VRu3Te6 (R-3) was studied in HSE06, where its volume equals 21.9 Å³/atom.